{"formula": "NiFeCo", "sg": "I4mm", "xc": "PBE", "Drude plasma energy (along c) [eV]": 5.795, "resistivity times mean free path, ρλ (mean over directions) [10⁻¹⁶ Ω m²]": 6.619, "resistivity times mean free path, ρλ (in the basal plane) [10⁻¹⁶ Ω m²]": 6.040, "resistivity times mean free path, ρλ (along c) [10⁻¹⁶ Ω m²]": 8.188}